{"compound": "Mo-Al compound Mo₃Al", "space_group": "Pm3̄n, No. 223", "system": "dissolved Sc, element-rich limits at μi = μi(pure element) or where a vacancy formation energy reaches zero, other compounds neglected", "method": "DFT-r2SCAN", "remark": "this method missed its lab check; this route is in doubt", "equilibrium activation energy of diffusion by Mo vacancies, from its most stable site (Mo-rich) [eV]": 6.59, "equilibrium activation energy of diffusion by Mo vacancies, from its most stable site (Al-rich) [eV]": 6.24}
{"compound": "molybdenum monophosphide", "space_group": "P6̄m2, No. 187", "system": "dissolved Zn, element-rich limits at μi = μi(pure element) or where a vacancy formation energy reaches zero, other compounds neglected", "method": "RPBE on r²SCAN geometries", "remark": "the same calculation in r2SCAN missed its lab check; this route is in doubt", "equilibrium activation energy of diffusion by Mo vacancies, from its most stable site (Mo-rich) [eV]": 7.40, "equilibrium activation energy of diffusion by Mo vacancies, from its most stable site (P-rich) [eV]": 4.24}